| Crystal | Symmetry | Case | Functional | Remark | Substitution energy E_sub [eV] |
|---|---|---|---|---|---|
| LaCuSi | P63/mmc | As substituting for Si, 1 in 8 | PBEsol | - | -1.17 |
| CsCl-type NiAl | - | zinc dopant on an aluminum site, 1/16 substitution | PBEsol | - | 0.81 |
| In6TeSe3S2 | - | bismuth dopant on a sulfur site in a sheet, 1/6 substitution | MACE-MPA-0+D3(BJ) (machine-learned potential) | - | 1.83 |
| Li6CoCl8 | I4/mmm | Mg substituting for Li, 1 in 12 | PBE | - | 0.10 |
| BaSrSi4 | #164 | indium dopant on a silicon site (site 1 of 2), 1/16 substitution | PBE | - | 0.39 |
| CoNi4Si10 | #71 | zinc dopant on a nickel site (site 2 of 2), 1/8 substitution | AM05 | doubtful: it includes the strain energy of another functional's geometry | 3.30 |
| InGa5N6 | #156 | carbon dopant on a nitrogen site (site 1 of 6), 1/18 substitution | SevenNet-0 (machine-learned potential) | - | 2.67 |
| Li2CdPb | Fm-3m | Au substituting for Cd, 1 in 8 | PBE+D3(BJ) | doubtful: it includes the strain energy of another functional's geometry | -0.33 |